Simulation summary

According to LDA, the (12-32) surface of Zr2W3Re (space group R-3m) has a surface energy γ of 3.42 J m⁻².
At the r2SCAN+rVV10 level, Ba4MgZnTe2O12 (space group R-3m) shows a G-modulus of 75 GPa and a modulus of elasticity of 189 GPa.